Calculated properties

We ran rev-vdW-DF2 on the TaI5* → TaI4* + I* step on TaSi2(10-12) with Si termination and 6.5 I per nm² preadsorbed (A = 1.53 nm²) (remark: the surface itself rearranges; the search may have missed a lower arrangement of the layer; the barrier may be too low, as DFT didn't follow the whole path) and found that its Ta-I bond length in the transition state (breaking bond) is 4.49 Å, its ν_imag of the transition state (magnitude, slab frozen) is 27 cm^-1, its net QTAIM charge on the adsorbate in the transition state is -0.03 e and its E_ZPE(TS) − E_ZPE(IS) is -0.01 eV.